DFT results

r2SCAN+rVV10//rev-vdW-DF2 predicts that the reaction cyclo[CCCH(O)CHCHCH]* → CCHCHCHCH(C)O* on Ru(10-15) (remark: not checked against measurements) has a reaction energy with each species adsorbed separately of -0.45 eV.